{"formula": "OH-terminated α-quartz SiO₂(0001) (9.7 geminal silanols/nm²)", "case": "etch step (*O)2Si(OH)2 + HF(g) + NH3(g) → (*O)SiF(OH)2 + *OH + NH3(g) (HF breaking the Si-O back bond, with NH3 as the proton's relay), lateral cell area of 1.44 nm²", "xc": "RPBE//r2SCAN+rVV10", "remark": "not checked against measurements; a proton is already shared or passed in the adsorbed state", "total binding energy of the two co-adsorbed molecules before reaction (negative if bound) [eV]": -0.72}
{"formula": "β-Si₃N₄(0001) surface with 6.0 Si-H and 6.0 NH groups per nm²", "case": "etch step (*N)2(*NH)SiH + HF(g) + NH3(g) → (*N)2SiHF···*NH2 + NH3(g) (HF adding across the Si-N back bond (to *NH), with NH3 as the proton's relay), periodic slab with a lateral area of 1.50 nm²", "xc": "rev-vdW-DF2//r2SCAN+rVV10", "remark": "not checked against measurements", "total binding energy of the two coadsorbed reactants relative to the free molecules and surface (negative if bound) [eV]": -1.13, "ΔE_rxn with reactants and products at infinite separation [eV]": 0.04, "adsorbed product complex energy with respect to the isolated reactants [eV]": -0.15, "desorption energy of the gas-phase product [eV]": 0.19}